## TiNbSi4 (C2/m), +3% biaxial strain in the (001) plane
DFT-HSE06 results
calculated E$_g$: 0.0 eV

## SnTaS$_2$Se$_2$ (P$\bar{3}$m1)
optB86b-vdW results
calculated E$_g$: 0.0 eV